Computed values

At the HISS level, a (111) film of Pt (about 9 Å thick, with Ni for the outermost Pt) (remark: doubtful: the cells may be in different spin or electronic states, so their differences needn't come from the stated change) shows a total magnetic moment per atom of 0.56 μB/atom. At the HSE06 level, the (100) tetragonal strontium iron rhenium oxide surface (5.5-Å-thick slab) shows a total magnetic moment per atom of 0.50 μB/atom. According to r2SCAN+rVV10, the (100) surface of MnPdNiGa (I-4m2) (7.6 Å film) has a total magnetic moment per atom of 1.19 μB/atom. At the PBEsol level, a (101̄0) thin film of Hf₂Ni₄ZnGa (≈10 Å thick, Ni → Co substitution at the outermost Ni sites) shows a total magnetic moment per atom of 0.07 μB/atom. At the LDA level, the (112̄0) chromium aluminium carbide surface (R3̄m) (8.4-Å-thick slab) shows a total magnetic moment per atom of 0.65 μB/atom. At the PBEsol+SOC level, Fe₅Ni₇ (C2/m) shows a total magnetic moment per atom of 1.43 μB/atom. At the r²SCAN level, the (001) surface of Ru2CoAl2 (I4/mmm) (21.1 Å film) shows a total magnetic moment per atom of 0.65 μB/atom. At the r²SCAN level, the (001) surface of TaV2N (C2/m) (11.3 Å film) (remark: doubtful) shows a total magnetic moment per atom of 0.27 μB/atom.